Computed values

We ran HSE06 on B3 beryllium selenide and found that its ΔH_f is -0.94 eV atom⁻¹.